Computed values

* Er3Ni2Bi3 (Imm2): r2SCAN ρ 10.73 g cm⁻³, energy above the lowest-energy combination of other phases 27 meV atom⁻¹, Fermi-level density of states 0.12 per eV per atom
* LaAlSi (P4/nmm, tetragonal): r2SCAN (remark: the magnetic order is undecided) max. atomic moment 0.05 μB, saturation magnetization 0.02 T, magnitude of the spin polarisation of the Fermi-level density of states 0.0 %, ferromagnetic stabilization energy relative to the lowest competing magnetic order 0.1 meV per magnetic atom
* BaAuGa (100) (P2$_{1}$3, cubic): r2SCAN E$_{surf}$ 0.8 J/m²
* SrPd$_{5}$ (11-21) (P6/mmm, hexagonal): r2SCAN workfunction 4.2 eV